{"formula": "La2AgP2O (110) surface", "sg": "C2/m, monoclinic", "case": "8.0 Å thin film", "xc": "HSE06", "calculated smallest valence-to-conduction band gap at the same k-point [eV]": 1.331}
{"formula": "Cd3STe2 (11-20) surface", "sg": "P3m1, trigonal", "case": "11.1 Å thin film", "xc": "HISS", "calculated smallest valence-to-conduction band gap at the same k-point [eV]": 2.321}